Simulation summary

compound, space group, case, functional, result
Rh2Ga2Ge, P-3m1, -, r2SCAN, theoretical density 8.95 g/cm³; energy relative to the most stable decomposition products 78 meV atom⁻¹; cohesive energy 4.59 eV per atom; electronic DOS g(EF) 0.45 per eV per atom
BaCuAs, P63/mmc, -, PBE, formation energy -0.78 eV per atom
HgThTe4, P4/nbm, face: (0 0 1), r2SCAN+rVV10, proportion of the equilibrium crystal habit covered by {001} faces 31 %
ScGeO2N, C2/m, -, HSE06, volume per atom 12.0 Å^3/atom